First-principles data

TaCo4Al5 in P4/mmm | MACE-MPA-0 (machine-learned potential) | formation energy: -0.5 eV/atom
monoclinic ScWN3 in P2_1/m | MACE-MPA-0 (machine-learned potential) | Hill shear modulus: 46.51 GPa | aggregate Young's modulus Y (VRH): 121.2 GPa | Voigt-Reuss-Hill Poisson ratio ν_VRH: 0.303 | speed of sound (longitudinal, polycrystalline): 5.028 km s⁻¹ | transverse acoustic velocity vT in polycrystalline form: 2.673 km s⁻¹ | Debye temperature derived from elastic moduli: 370.6 K
Ga5AlN4As2 in Cm, neutral As vacancy (next to 2 Al and 2 Ga), 36-atom cell | B3PW91 (remark: doubtful) | net spin magnetic moment per cell: 0.000 μB | maximum atom-resolved spin moment: 0.000 μB
Ta2MnFe in Fm-3m | r²SCAN | length of lattice vector a: 6.109 Å | D_calc: 13.77 g cm⁻³ | ⟨dNN⟩: 2.645 Å | shortest interatomic distance: 2.645 Å
tetragonal YPdGa2Al4 in P4/mmm | HSE06 | density of electronic states g(E) within roughly 0.4 eV on either side of the Fermi level: 0.167 states/eV per atom
(11-20) hexagonal TaCrAlC surface in P-6m2, 7.4 Å thick film | r²SCAN | workfunction: 3.9 eV
tetragonal YV4Fe8 in I4/mmm, neutral Y antisite on the Fe site (site 1 of 2), 26 atoms/cell | PBEsol | density of electronic states g(E) within roughly 0.4 eV on either side of the Fermi level: 1.272 states/eV per atom | degree of spin polarisation around EF: -4.53 % | net spin magnetic moment per cell: 9.415 μB | maximum atom-resolved spin moment: 0.998 μB
Sr5Sn3 in Fmmm, As substituting for Sn (8-fold site), 1 in 12 | PBEsol | calculated E_gap (HOMO-LUMO): 0.000 eV
(110) tetragonal Mg2SSe surface in I-42d, 8.2 Å thick film | HSE06 | calculated direct gap Eg,dir: 4.020 eV
hexagonal MnWN2 in P6_3/mmc, neutral Mn vacancy defect, vs. pure elements, 32 atoms/cell | MACE-MPA-0 (machine-learned potential) | defect formation enthalpy ΔHf: 0.1 eV
NbMoSe4, neutral Nb vacancy defect in a sheet, 36 atoms/cell | optB86b-vdW | workfunction: 5.4 eV
trigonal discandium trisulfide in P-3m1, two-dimensional crystal, 1 layer thick | r2SCAN+D3(BJ) | cleaving energy: 0.3 J/m2
(001) monoclinic Sr2ZnO3 surface in C2/c, 5.9 Å thick film | r2SCAN+D3(BJ)-ATM | VBM depth below vacuum: 4.5 eV
nickel disulphide, (100) slab, about 9 Å thick, with tellurium in place of the outermost sulfur | HISS | workfunction: 4.7 eV
LaPtPdAl2 in P4/nmm, neutral Al vacancy (5-fold site), 30-atom cell, from the pure elements | MACE-MPA-0 (machine-learned potential) | defect formation enthalpy ΔHf: 1.9 eV
SiSbSe3, neutral Se antisite on the Si site in a sheet, vs. pure elements, 30 atoms/cell | r²SCAN | defect formation enthalpy ΔHf: 2.1 eV
cubic NbIrNi4 in F-43m, neutral Ir vacancy defect, vs. pure elements, 24 atoms/cell | r²SCAN | defect formation enthalpy ΔHf: 2.7 eV
Mg4AuSn in R-3m, Ga substituting for Mg (10-fold site), 1 in 16 | r²SCAN (remark: doubtful) | ΔE_sub: 0.2 eV
(10-10) hexagonal Y3AuAl3Ge2 surface in P-62m, 18.1 Å thick film | HSE06 | calculated Eg: 0.0 eV
(110) baddeleyite-type TaNO surface, 3.5 Å thick film | PBEsol | VBM depth below vacuum: 5.7 eV
(010) orthorhombic Ta3Al surface in Cmcm, 4.7 Å thick film | HISS+SOC (remark: doubtful: it includes the strain energy of another functional's geometry) | surface energy: 2.7 J/m2
rhombohedral NiB4 in R-3m | PBEsol | formation energy: -0.1 eV/atom
orthorhombic Cd3Zn2Se2Te3 in Imm2 | SCAN+rVV10 (remark: doubtful: it includes the strain energy of another functional's geometry) | formation energy: -0.5 eV/atom
V11Mo in Immm, neutral V vacancy (site 1 of 5), 24-atom cell, Mo-rich | HSE06 (remark: doubtful: it includes the strain energy of another functional's geometry) | defect formation enthalpy ΔHf: 2.9 eV
tetragonal LaIr2Ga2 in I4/mmm, neutral La antisite on the Ga site, vs. pure elements, 25 atoms/cell | HSE06 (remark: doubtful: it includes the strain energy of another functional's geometry) | defect formation enthalpy ΔHf: 2.3 eV
trigonal VMoC in P3m1, Re incorporated on the Mo sublattice, 25% Re doping | r²SCAN | length of lattice vector a: 2.963 Å | c-axis length: 4.536 Å | ⟨d⟩ from the doped site to its 3 NNs: 2.091 Å | lattice volume change on a per-atom basis: -1.014 %
trigonal In2AlP3 in P3m1, Se incorporated on the P sublattice (site 2 of 6), 16.7% Se doping | r2SCAN+D3(BJ) | calculated widest gap in the density of states around EF: 0.467 eV | calculated E_gap (HOMO-LUMO): 0.000 eV
Ca3NSb in P63/mmc, Te substituting for Sb, 1 in 6 | HSE06 (remark: doubtful: it includes the strain energy of another functional's geometry) | ΔE_sub: 0.2 eV
MgLa4Zn3 in Pmmm, Ca substituting for La (next to 6 La, 2 Mg and 6 Zn), 1 in 16 | vdW-DF3-opt1 | density of electronic states g(E) within roughly 0.4 eV on either side of the Fermi level: 0.967 states/eV per atom
(010) monoclinic Nb3WMo6 surface in P2_1/m, 6.7 Å thick film | PBEsol | density of electronic states g(E) within roughly 0.2 eV on either side of the Fermi level: 1.017 states/eV per atom
Ti2CrIr in P4/mmm, Mn substituting for Cr, 25% Mn | PBEsol+DMFT | maximum PM-phase persistent d-shell moment: 0.569 μB | largest instantaneous d-electron local moment: 2.051 μB
A15 V3Sn, Cr incorporated on the Sn sublattice, 1 out of 8 | r²SCAN | ΔE_sub: 0.7 eV